We ran r2SCAN+SOC on YSc$_{2}$PtGa$_{3}$Ge$_{2}$ [Amm2] (remark: doubtful: it includes the strain energy of another functional's geometry) and found that its formation enthalpy is -0.87 eV per atom.
We ran r2SCAN meta-GGA on Ba$_{4}$SrB$_{3}$N$_{6}$ [Im$\bar{3}$m] and found that its lattice parameter along the a axis is 8.004 Å.
We ran sX-LDA on S$_{Se}$ in B4 MgSe (S doping level: 2.78%) and found that its computed width of the largest electronic gap close to E$_{F}$ is 3.117 eV and its computed energy gap between occupied and unoccupied states is 3.117 eV. Experiment gives undoped MgSe (zinc blende, F-43m) a band gap of 4.05 eV (300 K).
When a Cd$_{2}$P$_{3}$I(010) slab [C2/c] (9.3 Å thin film) is calculated with HSEsol, the ionisation energy is 4.85 eV.
When a neutral Cu vacancy (site 1 of 2) in MgCu6Al [P-6m2] (24-atom cell) is calculated with rev-vdW-DF2, the N(E) within ~0.4 eV of E$_{F}$ is 0.273 states/eV per atom.
When a neutral Zr vacancy (9-fold site) in ZrRuSi [Cc] (36-atom cell, from the pure elements) is calculated with optB88-vdW (remark: doubtful: it includes the strain energy of another functional's geometry), the formation energy is 3.53 eV.
When a CdGa$_{4}$Bi$_{4}$S(010) slab [R3m] (8.9 Å thin film) is calculated with r2SCAN meta-GGA, the computed E$_{g}$ (direct) is 0.764 eV.
When K2Ir2TeSe3 [Cm] is calculated with DFT (PBEsol), the energy of mixing ΔE$_{mix}$ (reference states: KIrTe$_{2}$ and KIrSe$_{2}$, both in space group R$\bar{3}$m) is 18.65 meV atom⁻¹.
We ran SG4 on a Ba$_{2}$SrSn$_{2}$Sb$_{4}$(010) slab [C2/m] (10.7 Å thin film) (remark: doubtful: it includes the strain energy of another functional's geometry) and found that its surface energy σ is 0.48 J m-2.
When Mn$_{2}$Co$_{3}$NiAu$_{2}$N [Fmm2] is calculated with SevenNet-l3i5 (machine-learned potential), the largest normal-mode wavenumber at the simulation cell's Brillouin-zone center is 720.8 cm⁻¹ and the energy of mixing ΔE$_{mix}$ (reference states: Mn$_{2}$Ni$_{4}$Au$_{2}$N and Mn$_{2}$Co$_{4}$Au$_{2}$N, both in space group I4/mmm) is 8.822 meV atom⁻¹.
We ran r2SCAN+D3(BJ) on SnPtS$_{3}$Se [Cm] and found that its lattice parameter along the a axis is 13.20 Å, its cell length b is 3.647 Å and its lattice parameter c is 12.54 Å.
When Ga2Al3Sb2P3 [Cm] is calculated with HSE06 hybrid DFT, the average distance d$_{avg}$ from Sb to the 4 nearest atoms is 2.616 Å and the average distance d$_{avg}$ from P to the 4 nearest atoms is 2.400 Å.
When Ba3Fe2SnO9 [P-3m1] is calculated with DFT-LDA (remark: doubtful: it includes the strain energy of another functional's geometry), the formation enthalpy is -2.37 eV per atom.
We ran r2SCAN meta-GGA on ordered ScP$_{0.2}$As$_{0.8}$ [Immm] and found that its mean atomic volume is 20.2 Å³/atom.
We ran OFR2 on Mg3Ti5BiO15 [P1] (close pair) (remark: doubtful: it includes the strain energy of another functional's geometry) and found that its energy change ΔE on forming the pair from isolated defects is -0.642 eV.
We ran r2SCAN meta-GGA on the (001) surface of HfNbAg [P4/nmm] (9.6 Å film) and found that its work function is 3.86 eV.
We ran r2SCAN meta-GGA on V$_{Sb}^{0}$ in NaLi$_{2}$Sb [Fm$\bar{3}$m] (relative to the pure elements, supercell of 32 atoms) and found that its formation energy is 4.36 eV.
We ran r2SCAN meta-GGA on a (010) film of Cr2O3 (about 8 Å thick) (remark: not the ground state) and found that its total magnetic moment per atom is 1.20 μB per atom.
We ran MACE-MPA-0 (machine-learned potential) on Na$_{2}$BeGeCl$_{6}$ [R3] and found that its formation enthalpy is -1.50 eV per atom.
When Nb$_{3}$W$_{2}$Mo$_{4}$ [P$\bar{3}$m1] is calculated with DFT (PBEsol), the bulk elastic modulus is 259 GPa.
When F substituting for O (3-fold site) in LiAlSi2O6 [C222] (1 in 18) is calculated with HSE06 hybrid DFT (remark: doubtful: it includes the strain energy of another functional's geometry), the substitution energy E$_{sub}$ is 3.92 eV.
When Sn$_{Zr}^{0}$ in ZrSn$_{2}$Se$_{6}$ [P$\bar{3}$m1] (relative to the pure elements, supercell of 36 atoms) is calculated with r2SCAN+rVV10, the formation energy is 3.94 eV.
We ran MACE-MPA-0 (machine-learned potential) on an IrO$_{2}$(100) slab [P4$_{2}$/mnm] (11.2 Å thin film) and found that its surface energy σ is 1.75 J m-2.
We ran SevenNet-0 (machine-learned potential) on BaCa2Zn11 [Immm] and found that its arithmetic mean of the Voigt and Reuss shear moduli is 8.18 GPa, its modulus of elasticity (Hill average) is 23.16 GPa, its largest normal-mode wavenumber at the simulation cell's Brillouin-zone center is 179.9 cm⁻¹, its Poisson's ratio (Hill) is 0.416, its longitudinal acoustic velocity (polycrystalline average) is 3.192 km s⁻¹ and its v$_{t}$ (polycrystal) is 1.211 km s⁻¹.